The (112̄0) surface of ordered Cd₀.₂₅Zn₀.₇₅Se₀.₅Te₀.₅ (P3m1, #156) (6.3 Å slab) was studied in r2SCAN, where its calculated band gap equals 2.38 eV.